First-principles data

cubic antiperovskite Ca3NBi by PET-OMAD-S (machine-learned potential) -> aggregate compressional wave velocity VP 5.034 km/s, transverse elastic wave velocity in the polycrystal 3.198 km/s, Debye temperature derived from elastic moduli 369.6 K
SrAlGaGe2O8 (space group P3) by DFT-r2SCAN -> heat of formation -2.4 eV per atom
PdK2H2 (space group I4/mmm) by sX-LDA -> theoretical minimum direct band gap 1.960 eV, directionally averaged hole effective mass (harmonic mean) 1.406 m₀
antiperovskite MgCo3C (space group Pm-3m) by DFT-HSE06 (remark: doubtful: the cells may be in different spin or electronic states, so their differences needn't come from the stated change) -> mean atomic volume 12 Å³/atom
Al2PtCu (space group Pmmm) by DFT-r2SCAN -> mean atomic volume 14 Å³/atom
NiNb4 (space group Fmmm), under 12 GPa by DFT-r2SCAN -> longest Ni bond length in the first coordination shell 2.850 Å, volume change -5.717 %
PdSb2 (palladium diantimonide) (space group Pnnm), ε_[010] = -2.4%, uniaxial by DFT-r2SCAN -> longest Sb bond length in the first coordination shell 2.861 Å, strain averaged over the two transverse directions 0.718 %
Ba8Sb3As (space group Amm2) by WC (remark: doubtful: it includes the strain energy of another functional's geometry) -> heat of formation -1.0 eV per atom